First-principles data

formula; space group; functional; remark; ratio of bulk to shear moduli (K/G); longitudinal sound velocity v_L [km s⁻¹]; transverse acoustic velocity [km s⁻¹]; average sound speed v_avg [km s⁻¹]; Debye temperature θ_D [K]; minimum lattice contribution to the thermal conductivity [W/(m K)]
P1 S2 Se2 Y1; P-1, #2; r²SCAN+rVV10; -; 1.94; 3.30; 1.82; 2.03; 207; 0.45
Pr3Si2O7Cl3; P21; r2SCAN; -; 1.94; 5.65; 3.12; 3.48; 411; 1.0
Ba2 Ga3 Pt2 Sn1; Cm, #8; r2SCAN; metallic, and in good metals electrons carry most of the heat; 2.54; 3.33; 1.69; 1.90; 194; 0.44
Ga5 Pd1 Pt1 Sr1; Imm2, #44; r2SCAN; metallic, and in good metals electrons carry most of the heat; 2.08; 4.07; 2.20; 2.46; 275; 0.67
La6 Mg1 S14 Sn2; P3, #143; r2SCAN; -; 2.06; 4.63; 2.52; 2.81; 288; 0.64
Bi1 Ge2 Pd9; P4/mmm, #123; r2SCAN; metallic, and in good metals electrons carry most of the heat; 3.42; 4.41; 2.02; 2.28; 271; 0.75
Mn2PdO6; P-31m; r²SCAN+U+rVV10; -; 1.55; 5.17; 3.04; 3.37; 455; 1.3
As1 Ir1 La1; P63/mmc, #194; r2SCAN; metallic, and in good metals electrons carry most of the heat; 3.94; 3.97; 1.73; 1.95; 207; 0.52